crystal; space group; theory; remark; energy of formation [eV/atom]
W5Se8Te2; P3m1; LDA; doubtful: it includes the strain energy of another functional's geometry; -0.19
Sc₂NiInO₆; No. 146; PBEsol; -; -2.34
Y₄IrO₃; No. 65; PBEsol; -; -2.17
CuAuIn; No. 74; r2SCAN; -; -0.10
TaAg₆Sb; No. 123; r2SCAN; -; 0.32
HfPd₂NiGe₂; No. 115; PBEsol; -; -0.37
MgHg₃Se₄; No. 12; optPBE-vdW; -; -0.33
UCu₂; No. 63; HSE06; doubtful; -0.01